First-principles data

When CoF₆Fr₂Na in C2/m is calculated with HSE06, the theoretical direct gap Eg^dir is 3.97 eV and the theoretical energy gap including spin-orbit interaction is 3.89 eV.